{"compound": "polar orthorhombic (Pca21) Hf0.5Zr0.5O2 with Ta on 12.5% of the cation sites and N on 6.25% of the anion sites", "system": "stress-free, one quasi-random Hf14Zr14Ta4O60N4 cell, uniform polarization reversal through the tetragonal structure", "method": "DFT (r2SCAN)", "remark": "the same calculation in r2SCAN+rVV10 missed its lab check; the tetragonal structure is distorted; real films switch at far lower fields", "intrinsic coercive field from the path's steepest slope (forward) [MV/cm]": 12.8, "intrinsic coercive field from the path's steepest slope (backward) [MV/cm]": 13.1}